Calculated properties

[r²SCAN] amorphous InGaZnO4, O atom (bonded to 2 In and 2 Ga; 2.75 Å from the defect) at an O vacancy holding two H (charge +2; as one H on metal and a hydroxyl; the missing O was bonded to 3 In and 1 Zn; nearest metals In at 2.0 Å, In at 2.3 Å, In at 2.4 Å, Zn at 2.4 Å and Zn at 3.0 Å) (remark: such values missed their lab check; a learned potential made the glass): electric quadrupole coupling constant C_Q of the O-17 nucleus = 1.84 MHz, EFG tensor asymmetry = 0.67